Computed values

Crystal, Case, Theory, Remark, "E_seg, 6th → 4th layer (negative if favorable) [eV]"
clean GaAs(111)B-(2×2) surface, "neutral Si atom on Ga's site, 1.66 nm² surface cell", r²SCAN+rVV10, this method missed its lab check, -0.01